crystal, space group, system, functional, remark, result
W substituting for Al at the (211) twin boundary in θ-CuAl2, -, 2.71 solute atoms per nm², r2SCAN + Landauer transport, this method missed its lab check on pure metals' clean boundaries; may include another fault beside the boundary; may not be converged, specific resistance added to the clean boundary's 0.347 fΩ m²; specific resistance 1.26 fΩ m²; mean electron reflection probability 54.5 %; Landauer conductance per area 0.4326 ×10¹⁵ S/m²
amorphous In-Ga-Zn oxide (In:Ga:Zn = 1:1:4), -, "O vacancy with one H 2.3 Å away (charge 0; as H on metal; the missing O was bonded to 1 In and 3 Zn; the metals nearest to the vacant site are Zn at 1.7 Å, Zn at 1.8 Å, Zn at 1.8 Å, In at 2.3 Å and Ga at 3.6 Å)", r2SCAN, not checked against measurements; a learned potential made the glass; it may ionize in a larger cell; this form is never the stable one in HSE06, "standard deviation of the whole ESR pattern from In, Ga and H hyperfine splittings 14.7 mT; standard deviation of the whole ESR pattern from In, Ga and H hyperfine splittings (without the nucleus that adds most) 8.2 mT; participation ratio of the spin (as a share of a cell of about 160 atoms) 0.076"
GaAlSb2, P-4m2, "interstitial W (W_i), an ordered alloy", r2SCAN+rVV10 with HSE06 band edges, a lower state may be missing, lowest stable charge 0.00 e
HfO2, Pca21, "La on Hf's site next to Ta on Hf's site, charge -1, spin 1/2, about C1 symmetry, nucleus: O with 1 Ta at 1.94 Å, 1 Hf at 2.05 Å and 1 La at 2.41 Å, 1.94 Å from the atom with the most spin", r2SCAN on HSE06 geometries, the electron may be partly the host's own; in a test radical the isotropic part was over 25% off the all-electron value, isotropic ¹⁷O hyperfine coupling a 0.43 MHz; axial ¹⁷O hyperfine coupling b (A∥ = a + 2b) -2.96 MHz
Co segregant at the O-terminated Cu(111)/α-Al2O3(0001) coincidence interface, -, "substituting on the most open Cu site, one solute atom per 0.72 nm², matched at 13:4 surface cells, rotated by 13.9°, Al2O3 strained by -4.2% and -4.2%", r2SCAN, "not checked against measurements; an idealized interface, with no sites tried inside the Al2O3; the host has moments that may be an artifact", segregation energy from a substitutional site in bulk Cu (negative if bound) 0.00 eV
N2H4* dissociating to NH2NH* + H* on Ir(111) at 2.5 Me-amd/nm², -, "1.61 nm² cell, Me-amd: N,N'-dimethylacetamidinate", optB88-vdW//rev-vdW-DF2, not checked against measurements, reaction energy (each species adsorbed separately) -0.10 eV
pristine Co(0001), -, "surface Co atom (bonded to 9 Co, and to 2 C of the adsorbate; 0.3 Å above the adsorbate-free surface's top heavy atom) beside intact adsorbed CoCp(CO)2, coverage 1.19 per nm²", RPBE ΔSCF on r2SCAN+rVV10 geometries, "its lab check passed, but had no case like this; its calibration, in a metal, may not carry over; about the mean of a spin-split line", "core-level Co 2p3/2 binding energy (from the Fermi level, calibrated to one measured line) 778.16 eV"
surface step Ni(CH2CHCH2)2(ads) → Ni(CH2CHCH2)(ads) + CH2CHCH2(ads) on Ni/Si-terminated NiSi(111) with a preadsorbed CH3 coverage of 5.2 nm⁻², -, 1.16 nm² cell, RPBE//rev-vdW-DF2, "the saddle has no imaginary mode on a rigid slab; the surface itself rearranges; the layer rearranges into a higher form than its reference, and a lower one may exist; getting through the layer probably has a higher barrier; the saddle is mainly another motion than the bond's breaking; the reactant is unbound in this method, so this means little", activation barrier from the adsorbed reactant 2.08 eV
"Ba:Hf0.5Zr0.5O2 in the antipolar Pbca phase, 6.25 cation% Ba, with compensating V_O on 3.12% of O sites", -, "clamped to the polar phase's (111) plane at -2% biaxial strain, in its own lowest orientation, one quasi-random Hf15Zr15Ba2O62 cell", r2SCAN+rVV10, not checked against measurements, shortest edge of the pseudocubic cell 4.979 Å; middle edge of the pseudocubic cell 5.103 Å; longest edge of the pseudocubic cell 5.259 Å
cubic scandium oxide, -, "Co-for-Sc substitution (Co_Sc), on the 8a site with 6 O neighbours at a mean 2.12 Å", r2SCAN with HSE06 band edges, a further charge may be stable; this method missed its lab check, highest stable charge 2 e; lowest stable charge -2 e
gaseous SiBr(OMe)2, -, name: bromodimethoxosilicon, binary-encounter-Bethe (BEB) theory on G0W0 levels//ωB97X-D3(BJ), not checked against measurements, total electron-impact ionization cross section at 10 eV 0.179 Å²; total electron-impact ionization cross section at 12 eV 0.719 Å²; total electron-impact ionization cross section at 15 eV 2.55 Å²; total electron-impact ionization cross section at 20 eV 6.11 Å²; total electron-impact ionization cross section at 30 eV 11.3 Å²; total electron-impact ionization cross section at 50 eV 15.6 Å²
a-La2Si2O7, -, "one H2O molecule, at one cell's bottleneck, in a ring of 2 La, 3 Si and 5 O atoms, centred 1.6 Å from the nearest atom of the undisturbed glass, closest contact H to O 1.39 Å, at the transition state", r2SCAN+rVV10, "a learned potential made the glass; bonds of the glass change; for the intact gas, which may also react with the glass; a lower path may be missing", Bader charge of the molecule -0.06 e; longest bond length in the molecule 1.025 Å; largest displacement of an atom of the glass 1.35 Å; strain energy of the glass 1.69 eV; strain energy that stays once the gas is removed 0.27 eV